DFT results

- Li2HPSe4 in P1: MS-PBEl hole mass (harmonic mean over directions) 1.315 m_e